Calculated properties

harmonic transition-state theory on optB88-vdW//rev-vdW-DF2 run on CH3NCCH2* → CH3N* + CH2C* on Al-terminated Ni2Al3(10-11) (remark: the same calculation in rev-vdW-DF2 missed its lab check on barriers; the barrier may be far too high, as the path may not begin at the reactant's lowest pose) finished: log10 of the forward rate constant in s⁻¹ (200 °C) = -2.7, log10 of the forward rate constant in s⁻¹ (300 °C) = 0.1, log10 of the forward rate constant in s⁻¹ (400 °C) = 2.1, log10 of the backward rate constant in s⁻¹ (300 °C, per site at unit coverages) = -5.8, log10 of the reaction probability per collision from the gas (300 °C) = 0.0